crystal; space group; case; method; remark; calculated band gap [eV]; lab value
Cs2LiBiBr6; Fm-3m; -; PBE0; -; 4.4; -
Cd2GeSiP4; I-4; -; DFT-PBEsol; -; 1.2; -
K4Cu4SeS3; Imm2; -1.2% biaxial strain in the (010) plane; DFT-r2SCAN; -; 0.7; -
CuNi2Co3; P4/mmm; on the lattice of PtNi2Co3; DFT-PBEsol; -; 0.0; -
Sc2InGa2N5; C2/m; on the lattice of Sc2InAl2N5; DFT-HSE06; -; 3.2; -
YPdAg4; R3m; -; optB86b-vdW; -; 0.0; -
In4Sb3P; Cm; ε_[001] = +2%, uniaxial; HISS; -; 0.3; -
GaAlNP; R3m; external pressure of 6 GPa; TPSS; -; 0.0; -
KAg2VO4; I-42m; -; r²SCAN+rVV10; doubtful: it relaxed to a cell whose proportions differ from the given one's by over 8%; 1.4; -
SrCu3S4; Cmmm; -; DFT-r2SCAN; doubtful; 0.0; -
cobalt carbodiimide; R-3m; -; DFT-HSE06; doubtful: a missing or small moment may come from starting with too little spin, or none; 0.0; -
BaLaCa2Pt; P4/mmm; -; DFT-HSE06; -; 0.0; -
Pb4ZnS3Se2; I4mm; -; r²SCAN+SOC; -; 0.5; -
Mg2Zn5S5Te2; R3m; -; DFT-r2SCAN; -; 0.8; -
Mg2CdHg4S7; R3m; biaxially strained by +1.5% in the (0001) plane; DFT-HSE06; -; 1.1; -
SnSi2; I41/amd; -; PBEsol0; -; 1.2; -
V5MoSi2; P-4m2; -; HSE12s+SOC; -; 0.0; -
In2Ga2AlAs5; Imm2; -; DFT-PBEsol; -; 0.3; -
SrFI; P4/nmm; -; DFT-PBEsol; -; 4.3; -
CaAlAs; I4/mmm; -; DFT-HSE06; -; 0.0; -
YAgSe2; P3m1; -; SCAN; -; 2.1; -
Rb2AgAlCl6; Fm-3m; -; DFT-HSE06; -; 3.7; -
Rb2MoCl4Br2; I4/mmm; -; HISS; -; 2.2; -
BaPdInSn; R3m; -; DFT-HSE06; -; 0.0; -
SnSi3O8; Pmmm; -; DFT-HSE06; -; 5.2; -
Bi2Si2O7; C2/m; external pressure of 6 GPa; DFT-r2SCAN; -; 3.0; -
MgZnO2; P4/mmm; ε_[110] = +1.5%, uniaxial; DFT-HSE06; -; 3.2; Mg0.5Zn0.5O (alloy): band gap = 4.5 eV (film, metastable solid solution)
NbOClBr2; C2; -2.4% strain along the [100] axis, no transverse cell relaxation; HSE06+D3(BJ); -; 3.2; -
VTaO5; C2/c; -; DFT-HSE06; -; 3.8; -
zirconium molybdate; C2/c; -2.25% strain along the [001] axis, no transverse cell relaxation; DFT-HSE06; -; 4.4; -
Ru3Pt2Ni; P4/mmm; -; optB86b-vdW; -; 0.0; -
Ir2CuZn; P4mm; ε_[100] = -0.75%, uniaxial; DFT-r2SCAN; -; 0.0; -